Q: What does PBEsol give for Sn(In) (site 1 of 2) in In2AlN3 [P-3m1] (6.25% Sn)?
A: The lattice constant a is 3.148 Å, the lattice constant c is 15.60 Å, the mean distance from the doped site to its 6 nearest neighbours is 2.256 Å and the change in volume per atom is 0.757 %.

Task: estimate the r2SCAN0 result for CdO [F-43m].
Answer: calculated band gap 1.92 eV
Experiment gives CdO (Fm-3m) an optical gap of 2.3 eV.

Q: What does CHGNet 0.3.0 (machine-learned potential) give for a (001)-oriented surface of HfTe2 (hafnium(IV) telluride) [Fd-3m] (11.3 Å film)?
A: The surface energy is 0.13 J/m².

Task: estimate the r²SCAN result for NbMoAs2(100) [Imm2] (6.7 Å film).
Answer: work function 4.31 eV

Q: What does PET-OMat-S (machine-learned potential) give for P(S) (next to 3 W) in WVS2Se2 [P3m1] (1 in 8) (remark: doubtful: it includes the strain energy of another functional's geometry)?
A: The substitution energy is 1.44 eV.

Q: What does PBEsol give for LiPtAl2 [Fm-3m]?
A: The density of states within about 0.4 eV of the Fermi level is 0.213 states/eV per atom.

Task: estimate the r²SCAN result for a (001)-oriented surface of In (indium metal) [I-43d] (7.3 Å film) (remark: doubtful).
Answer: density of states within about 0.2 eV of the Fermi level 0.435 states/eV per atom

Q: What does r²SCAN give for a (11-20)-oriented surface of MgGeN2 (magnesium germanium nitride) [P3m1] (16.0 Å film)?
A: The surface energy is 1.16 J/m².

Q: What does PET-OMAD-S (machine-learned potential) give for neutral Si(i) in orthorhombic platinum monosilicide [Pnma] (32-atom cell, Si-rich)?
A: The formation energy is 4.24 eV.

Task: estimate the PET-OMat-S (machine-learned potential) result for HfZrTi2Ge2Si6 [C2].
Answer: bulk modulus 124 GPa

Task: estimate the PBE result for neutral v(W) in ordered W0.5Mo0.5O3 [P4mm] (32-atom cell).
Answer: calculated gap between filled and empty levels 0.000 eV

Q: What does PBEsol+U give for TaVNb2O10 [P1] (remark: doubtful: it includes the strain energy of another functional's geometry)?
A: The energy of mixing from TaNbO5 and VNbO5 in the Cm structure is 15.03 meV/atom.

Q: What does r²SCAN give for C(N) (site 4 of 4) in alpha-trisilicon tetranitride (1 in 16) (remark: doubtful)?
A: The net spin moment of the cell is 1 μB.

Q: What does PBEsol give for neutral v(Ba) (site 1 of 2) in Ba3HfPb2O9 [P4/mmm] (30-atom cell)?
A: The density of states within about 0.4 eV of the Fermi level is 0.672 states/eV per atom.

Q: What does PET-OMat-S (machine-learned potential) give for neutral v(Sn) in Pb2SnSe3 [P-3m1] (24-atom cell, from the pure elements)?
A: The formation energy is 1.41 eV.

Task: estimate the LDA result for the (010) surface of CsYAg8 [C2/m] (9.4 Å film).
Answer: work function 3.61 eV

Q: What does PBEsol give for a neutral Lu vacancy (next to 3 Ni) in Lu4NiCd [F-43m] (24-atom cell)?
A: The mean outward shift of the defect site's first shell of neighbours is -0.090 Å and the largest shift of a host atom is 0.158 Å.

Q: What does PBEsol give for TiMoN2(10-10) [P-3m1] (12.2 Å film)?
A: The density of states within about 0.2 eV of the Fermi level is 0.427 states/eV per atom.

Task: estimate the optB88-vdW result for Ta2NbGe6 [C222] (remark: doubtful: it includes the strain energy of another functional's geometry).
Answer: formation energy -0.12 eV per atom

Task: estimate the MEAM (force field) result for neutral Y(i) in hcp yttrium (36-atom cell, from the pure elements).
Answer: formation energy 3.47 eV

Task: estimate the HSE06@PBE result for a sheet of ZnGeBr6 [R3] (2 layers).
Answer: calculated band gap 2.43 eV

Q: What does PBE give for O(P) (next to 1 Mg and 3 Sn) in MgSnP2 [P3m1] (1 in 18) (remark: doubtful)?
A: The net spin moment of the cell is 0.499 μB and the largest spin moment on one atom is 0.038 μB.

Task: estimate the vdW-DF-cx result for a sheet of BN (boron nitride) [P-6m2] (1 layer).
Answer: electron affinity 1.46 eV
In the lab, BN (cubic, F-43m) shows an electron affinity of -0.3 eV.

Task: estimate the PBEsol result for Li(Zn) in ordered Mg0.5Zn0.5O [R-3m] (1 in 7).
Answer: lattice constant a 2.995 Å, lattice constant c 14.58 Å, mean distance from the doped site to its 6 nearest neighbours 2.165 Å and change in volume per atom -1.087 %

Task: estimate the HSE06+D3(BJ) result for Ga3As2Sb(010) [Imm2] (18.8 Å film).
Answer: calculated smallest direct gap 1.053 eV

Q: What does PET-OMat-S (machine-learned potential) give for Ag(Pt) in Cu3Au-type PtNi3 (1 in 8)?
A: The substitution energy is 1.07 eV.

Q: What does HSE06@PBE give for a (110) film of HgTe (mercury(II) telluride) (about 7 Å thick, with S for the outermost Te)?
A: The ionization energy is 6.00 eV.

Q: What does PBE+D3(BJ) give for neutral v(Mg) in MgPbI4 [P-3m1] (24-atom cell) (remark: doubtful: the moment doesn't fit the electron count, so bands are partly filled on this k-mesh)?
A: The net spin moment of the cell is 1.875 μB and the largest spin moment on one atom is 0.169 μB.

Task: estimate the MACE-MPA-0 (machine-learned potential) result for neutral Al(i) in In2GaAlO6 [P-6m2] (30-atom cell, from the pure elements).
Answer: formation energy 0.84 eV

Q: What does PBE give for neutral v(In) (site 1 of 5) in In5AlN6 [P3m1] (36-atom cell, from the pure elements) (remark: doubtful)?
A: The formation energy is 6.00 eV.

Q: What does PBE+D3(BJ) give for a sheet of CuGaSTe [Pm] (1 layer)?
A: The mean distance to the nearest neighbour is 2.372 Å, the height between the outermost atoms is 6.129 Å, the lattice constant a is 3.501 Å and the lattice constant b is 6.302 Å.

Task: estimate the r²SCAN result for P(O) in RuO2 (ruthenia) [P4_2/mnm] (1 in 16).
Answer: lattice constant a 4.567 Å, lattice constant c 3.124 Å, mean distance from the doped site to its 3 nearest neighbours 2.137 Å and change in volume per atom 4.450 %